{"compound": "wurtzite-phase Al0.67Sc0.33N(0001) film with top and bottom VN(001) electrodes shorted together", "system": "8 cation layers thick, ordered alloy with minority cations in zigzag chains, rock-salt VN strained to match the film, abrupt interfaces, single domain", "method": "LDA on r²SCAN+rVV10 geometries", "remark": "the same calculation in HSE06 missed its lab check; sensitive to spin", "conduction-band offset from the electrode Fermi level (P away from the interface) [eV]": 1.14, "Schottky barrier for electrons ΦBn (P toward the contact) [eV]": 0.47, "p-type Schottky barrier with polarisation pointing away from the interface [eV]": 1.34, "p-type Schottky barrier with polarisation pointing towards the interface [eV]": 2.01}
{"compound": "W/o-Hf0.5Zr0.5O2/W stack in short circuit ((001)-oriented Pca2_1 film, (110)-oriented metal)", "system": "8 cation planes thick, ordered alloy, bcc W strained to fit the film, single domain, polarization counted from cubic fluorite, with Sn in place of all the outermost cations at its top interface, polarized toward the top interface", "method": "RPBE on r²SCAN+rVV10 geometries", "remark": "the same calculation in HSE06 missed its lab check; an interface reacted", "conduction-band offset from the electrode Fermi level (P away from the interface) [eV]": 1.61, "Schottky barrier for electrons ΦBn (P toward the contact) [eV]": 2.23, "p-type Schottky barrier with polarisation pointing away from the interface [eV]": 2.62, "p-type Schottky barrier with polarisation pointing towards the interface [eV]": 2.00}
{"compound": "Ru/o-HfO2/Ru stack in short circuit ((111)-oriented Pca2_1 film, (0001)-oriented metal)", "system": "6 cation planes thick, hcp Ru strained to fit the film, abrupt single-domain model, polarization counted from cubic fluorite, with 1/2 F added for each outermost cation at its top interface, polarized toward the top interface", "method": "PBEsol with a finer k-mesh on r²SCAN+rVV10 geometries", "remark": "the same calculation in HSE06 missed its lab check", "conduction-band offset from the electrode Fermi level (P away from the interface) [eV]": 1.90, "Schottky barrier for electrons ΦBn (P toward the contact) [eV]": 1.98, "p-type Schottky barrier with polarisation pointing away from the interface [eV]": 2.53, "p-type Schottky barrier with polarisation pointing towards the interface [eV]": 2.45}
{"compound": "CoSi2(001)/Pca2_1-Hf0.5Zr0.5O2(001)/CoSi2(001) junction in short circuit with Si termination of both electrodes", "system": "8 cation planes thick, ordered alloy, fluorite-type CoSi2 strained to fit the film, abrupt single-domain model, polarization counted from cubic fluorite, with 1/2 O added and 1/2 H added for each outermost cation at its top interface, polarized away from the top interface", "method": "PBEsol with a finer k-mesh on r²SCAN+rVV10 geometries", "remark": "the same calculation in HSE06 missed its lab check; the electrode is strained by up to 5.1%; an electrode reconstructed", "conduction-band offset from the electrode Fermi level (P away from the interface) [eV]": 2.05, "Schottky barrier for electrons ΦBn (P toward the contact) [eV]": 1.38, "p-type Schottky barrier with polarisation pointing away from the interface [eV]": 1.97, "p-type Schottky barrier with polarisation pointing towards the interface [eV]": 2.64}
{"compound": "W/o-ZrO2/W stack in short circuit ((001)-oriented Pca2_1 film, (110)-oriented metal)", "system": "8 cation planes thick, bcc W strained to fit the film, abrupt single-domain model, polarization counted from cubic fluorite, with 1/2 H added for each outermost cation at its top interface, polarized away from the top interface", "method": "HSE06 band edges on the r²SCAN+rVV10 line-up", "remark": "this method missed its lab check", "conduction-band offset from the electrode Fermi level (P away from the interface) [eV]": 1.97, "Schottky barrier for electrons ΦBn (P toward the contact) [eV]": 2.33, "p-type Schottky barrier with polarisation pointing away from the interface [eV]": 3.59, "p-type Schottky barrier with polarisation pointing towards the interface [eV]": 3.22}
{"compound": "short-circuited TaN(111)/Hf0.5Zr0.5O2(001)/TaN(111) capacitor with a polar Pca2_1 film and Ta-terminated electrodes", "system": "ordered-alloy film 8 cation planes thick, rock-salt TaN strained to match it, abrupt single-domain model, polarization from the cubic fluorite reference, 1/2 fewer O per outermost cation at the top interface, P pointing toward the top interface", "method": "RPBE on r²SCAN+rVV10 geometries", "remark": "the same calculation in HSE06 missed its lab check; an electrode reconstructed", "conduction-band offset from the electrode Fermi level (P away from the interface) [eV]": 0.84, "Schottky barrier for electrons ΦBn (P toward the contact) [eV]": 0.50, "p-type Schottky barrier with polarisation pointing away from the interface [eV]": 3.31, "p-type Schottky barrier with polarisation pointing towards the interface [eV]": 3.65}
{"compound": "a shorted capacitor of polar (Pca21) HfO2 (001) between Ti-ended TiN(111) electrodes", "system": "8 cation planes thick, rock-salt TiN strained to fit the film, abrupt single-domain model, polarization counted from cubic fluorite, with 1/2 O added for each outermost cation at its top interface, polarized toward the top interface", "method": "RPBE on r²SCAN+rVV10 geometries", "remark": "the same calculation in HSE06 missed its lab check", "conduction-band offset from the electrode Fermi level (P away from the interface) [eV]": 1.01, "Schottky barrier for electrons ΦBn (P toward the contact) [eV]": 0.84, "p-type Schottky barrier with polarisation pointing away from the interface [eV]": 3.54, "p-type Schottky barrier with polarisation pointing towards the interface [eV]": 3.71}
{"compound": "a shorted capacitor of polar (Pca21) Hf0.5Zr0.5O2 (001) between Ti-ended TiN(111) electrodes", "system": "8 cation planes thick, ordered alloy, rock-salt TiN strained to fit the film, abrupt single-domain model, polarization counted from cubic fluorite, with 1/2 F added for each outermost cation at its top interface, polarized away from the top interface", "method": "TASK on r²SCAN+rVV10 geometries", "remark": "the same calculation in HSE06 missed its lab check", "conduction-band offset from the electrode Fermi level (P away from the interface) [eV]": 0.82, "Schottky barrier for electrons ΦBn (P toward the contact) [eV]": 0.47}
{"compound": "shorted capacitor of tetragonal (P4mm) PbTiO3 (001) on SrO-ended SrRuO3(001) and under Pt(001)", "system": "17 cation planes terminated by TiO2, cubic perovskite SrRuO3 and fcc Pt electrodes strained to the film, abrupt, single domain, P pointing away from the top electrode", "method": "PBEsol with a finer k-mesh on r²SCAN+rVV10 geometries", "remark": "the same calculation in HSE06 missed its lab check; carriers spilled into the film in r2SCAN+rVV10, so barriers and fields reflect a pinned band edge, not the interface", "conduction-band offset from the electrode Fermi level (P away from the interface) [eV]": 0.56, "Schottky barrier for electrons ΦBn (P toward the contact) [eV]": -0.28, "p-type Schottky barrier with polarisation pointing away from the interface [eV]": 1.08, "p-type Schottky barrier with polarisation pointing towards the interface [eV]": 1.92}
{"compound": "a shorted capacitor of tetragonal (P4mm) BaTiO3 (001) between V(001) electrodes", "system": "17 cation planes thick, ending in BaO, bcc V strained to fit the film, started as one domain, polarity named as it started", "method": "r²SCAN+rVV10", "remark": "the same calculation in HSE06 missed its lab check; the electrode is strained by up to 5.9%; the film split into two opposed domains, so its polarization and field are only means; carriers spilled into the film in r2SCAN+rVV10, so barriers and fields reflect a pinned band edge, not the interface; rough, as the potential in the film isn't linear", "conduction-band offset from the electrode Fermi level (P away from the interface) [eV]": -0.43, "Schottky barrier for electrons ΦBn (P toward the contact) [eV]": -0.45, "p-type Schottky barrier with polarisation pointing away from the interface [eV]": 2.58, "p-type Schottky barrier with polarisation pointing towards the interface [eV]": 2.61}
{"compound": "tetragonal KNbO3(001) thin film (space group P4mm) with platinum (001) top and bottom electrodes shorted together", "system": "film 16 cation planes thick, bottom/top terminal layers NbO2/KO, fcc Pt electrodes adopting the film's in-plane lattice parameter, abrupt, single-domain, polarization directed toward the upper interface", "method": "PBEsol on r²SCAN+rVV10 geometries", "remark": "the same calculation in HSE06 missed its lab check; a band edge is near the Fermi level in r2SCAN+rVV10, so carriers may spill into the film", "conduction-band offset from the electrode Fermi level (P away from the interface) [eV]": -0.06, "Schottky barrier for electrons ΦBn (P toward the contact) [eV]": -0.10, "p-type Schottky barrier with polarisation pointing away from the interface [eV]": 1.61, "p-type Schottky barrier with polarisation pointing towards the interface [eV]": 1.65}
{"compound": "a shorted capacitor of polar (Pca21) ZrO2 (001) between Ti-ended TiN(111) electrodes", "system": "8 cation planes thick, rock-salt TiN strained to fit the film, abrupt single-domain model, polarization counted from cubic fluorite, with 1/2 O removed and 1/2 F added for each outermost cation at its top interface, polarized away from the top interface", "method": "spin-polarized r²SCAN+rVV10 on geometries relaxed without spin", "remark": "the same calculation in HSE06 missed its lab check; a band edge is near the Fermi level in r2SCAN+rVV10, so carriers may spill into the film; electrons in the film probably pin an interface's barrier", "conduction-band offset from the electrode Fermi level (P away from the interface) [eV]": 0.77, "Schottky barrier for electrons ΦBn (P toward the contact) [eV]": 0.24, "p-type Schottky barrier with polarisation pointing away from the interface [eV]": 3.67, "p-type Schottky barrier with polarisation pointing towards the interface [eV]": 4.19}